DFT results

Calculations on an interstitial iridium atom in zinc blende GaAs (space group F-43m) (charge +2, spin 1/2, about Cs symmetry, nucleus: Ga with 4 As at 2.44 to 2.47 Å, 4.1 Å from the atom with the most spin, mean of 2 alike) with DFT-HSE06 (remark: the isotropic part lacks core polarization) yield a principal ⁶⁹Ga hyperfine value (smallest in size) of 70.9 MHz, a principal ⁶⁹Ga hyperfine value (middle in size) of 72.3 MHz and a principal ⁶⁹Ga hyperfine value (largest in size) of 94.4 MHz. With DFT-HSE06, we obtain for K on Ga's site in beta-Ga2O3 (space group C2/m) (charge +2, spin 2, on the Ga site with 4 O at a mean 1.84 Å, about C1 symmetry, nucleus: Ga with 6 O at 1.87 to 2.10 Å, 5.03 Å from the atom with the most spin) (remark: a lower, rearranged state exists; the ground state is unsure; the isotropic part lacks core polarization) a principal ⁶⁹Ga hyperfine value (smallest in size) of -23.5 MHz, a principal ⁶⁹Ga hyperfine value (middle in size) of -24.0 MHz and a principal ⁶⁹Ga hyperfine value (largest in size) of -25.2 MHz. Calculations on an interstitial tungsten atom in hexagonal GaN (charge +2, spin 1, about Cs symmetry, nucleus: Ga with 3 N at 1.87 to 2.09 Å, 1 W at 2.38 Å and 5 Ga at 2.45 to 2.72 Å, part of the defect, 2.38 Å from the atom with the most spin) with DFT-HSE06 (remark: the isotropic part lacks core polarization) yield a principal ⁶⁹Ga hyperfine value (smallest in size) of -270 MHz, a principal ⁶⁹Ga hyperfine value (middle in size) of -274 MHz and a principal ⁶⁹Ga hyperfine value (largest in size) of -291 MHz.